DFT results

crystal & symmetry & system & theory & remark & result \\
\hline
Ba$_2$Rh$_3$PdSb$_4$ & #21 & point defect Cd$_\text{Sb}$ (site 2 of 3), substituted fraction x = 1/12 & DFT (r2SCAN) & - & average DOS within approximately ±0.4 eV of the Fermi level 0.614 states/eV per atom \\
HfTiMo2N4 & C2/m & - & DFT (r2SCAN) & - & average DOS within approximately ±0.4 eV of the Fermi level 0.395 states/eV per atom \\
Sc$_2$NiAl$_8$ & #123 & neutral point defect Ni$_\text{Sc}$, 44-atom supercell & DFT (r2SCAN) & - & average DOS within approximately ±0.4 eV of the Fermi level 0.310 states/eV per atom \\
Mg$_2$C$_3$ (010) & #12 & slab thickness = 9.3 Å & r²SCAN+rVV10 & - & computed minimum vertical band gap 2.205 eV \\
Sc$_4$PdGa$_3$ & #25 & neutral point defect V$_\text{Pd}$, 32-atom supercell & DFT-LDA & - & average DOS within approximately ±0.4 eV of the Fermi level 0.899 states/eV per atom \\
VMnGaC & #164 & - & DFT (PBEsol) & - & average DOS within approximately ±0.4 eV of the Fermi level 0.589 states/eV per atom; DOS spin polarization near E$_F$ -2.28 %; maximum local spin moment 2.035 μB \\
Ti$_6$MnP$_2$ & #157 & point defect Hf$_\text{Ti}$ (12-fold site), substituted fraction x = 1/18 & hybrid DFT (HSE06) & doubtful: the cells may differ in a second way, such as a distortion that only some of them made, so their differences needn't come from the stated change & substitution energy E$_{sub}$ -0.4 eV \\
UNi$_2$Al$_3$ & #65 & neutral point defect V$_\text{Al}$ (site 1 of 2), 36-atom supercell, elemental reference states & BEEF-vdW & doubtful: it includes the strain energy of another functional's geometry & formation energy 2.3 eV \\
Mg$_2$Cr$_2$O$_7$ (110) & #12 & slab thickness = 4.9 Å & hybrid DFT (HSE06) & - & maximum local spin moment 1.106 μB \\
CaLa$_5$ (110) & #123 & slab thickness = 10.3 Å & r²SCAN+SOC & - & average DOS within approximately ±0.2 eV of the Fermi level 1.675 states/eV per atom \\
RuCoGa$_2$ & #225 & - & MGGAC & - & average DOS within approximately ±0.2 eV of the Fermi level 0.290 states/eV per atom; average band velocity magnitude at E$_F$ 7.453 10⁵ m/s \\
Co3AgCu2 & P3m1 & (11-20) surface, 3.8 Å film & hybrid DFT (HSE06) & doubtful: the run may have ended in a false, metastable or unconverged electronic or spin state & maximum local spin moment 2.265 μB \\
Ca5Pd2 & P-1 & Ti substituting for Ca (4-fold site), 1 in 20 & hybrid DFT (HSE06) & - & average DOS within approximately ±0.4 eV of the Fermi level 0.588 states/eV per atom \\
Mg3Au2In & Pmc21 & (110) surface, 11.9 Å film & DFT (r2SCAN) & - & mean distance to the closest neighbouring atom 2.724 angstrom; slab thickness d between the centres of the outermost atoms 10.29 angstrom; closest atom–atom distance 2.604 angstrom \\
rock-salt GaTe & - & point defect Br$_\text{Te}$, substituted fraction x = 1/27 & DFT (r2SCAN) & - & substitution energy E$_{sub}$ -0.5 eV \\
Hf$_4$AuSnN$_2$ (11$\bar{2}$0) & #187 & slab thickness = 4.8 Å & DFT (PBEsol) & - & average DOS within approximately ±0.2 eV of the Fermi level 0.619 states/eV per atom \\